When BaPdCuSi2 (I-4m2) is calculated with r2SCAN, the energy of formation is -0.4 eV/atom. When CuC3N3H4Br (P-1) is calculated with r²SCAN+rVV10, the energy of formation is -0.1 eV/atom. When Pd3GaAs (Pmc21) is calculated with r2SCAN, the energy of formation is -0.4 eV/atom. We ran r2SCAN on Ti4Ni15Cu (P4/mmm) and found that its energy of formation is -0.4 eV/atom. We ran r²SCAN+rVV10 on K2AgPuCl8 (P2/m) and found that its energy of formation is -1.8 eV/atom. We ran r2SCAN on BaSrGa4 (Immm) and found that its energy of formation is -0.6 eV/atom. When TiCo2Ni6 (C2/m) is calculated with r2SCAN, the energy of formation is -0.1 eV/atom. We ran r²SCAN+U on NiPtF6 (P-31c) and found that its energy of formation is -1.8 eV/atom. When CaB2S3O13 (P21/m) is calculated with r2SCAN, the energy of formation is -2.0 eV/atom. When sodium scandium tetrafluoride (P31) is calculated with r2SCAN, the energy of formation is -3.9 eV/atom. We ran r²SCAN+rVV10 on elpasolite cesium sodium scandium chloride and found that its energy of formation is -2.5 eV/atom. We ran r2SCAN on LaRh4O8 (C2/m) and found that its energy of formation is -1.4 eV/atom. We ran r²SCAN+rVV10 on C18H14N4O2 (P-1) and found that its energy of formation is -0.1 eV/atom. We ran r2SCAN on FeNi3 (P4/mmm) and found that its energy of formation is 0.0 eV/atom. When CaMgGa4 (P-6m2) is calculated with r2SCAN, the energy of formation is -0.4 eV/atom. We ran r2SCAN on Li2Ag4P6O18·2H2O (P-1) and found that its energy of formation is -1.8 eV/atom. We ran r2SCAN on La3RuCu (C2/m) and found that its energy of formation is -0.2 eV/atom. When Mg3Pd2Zn7 (R-3m) is calculated with r2SCAN, the energy of formation is -0.3 eV/atom. When Ba2Sr8Ni (P-1) is calculated with r2SCAN, the energy of formation is 0.0 eV/atom. We ran r2SCAN on PaS2 (P-62m) and found that its energy of formation is -1.9 eV/atom. When CaTiPt (P4/nmm) is calculated with r2SCAN, the energy of formation is -0.8 eV/atom. We ran r2SCAN on Ca2YNbO6 (Pc) and found that its energy of formation is -3.4 eV/atom. When CaSc2Cu4Si4 (Immm) is calculated with r2SCAN, the energy of formation is -0.6 eV/atom. When VRh3Pt2 (Cmmm) is calculated with r2SCAN, the energy of formation is -0.3 eV/atom.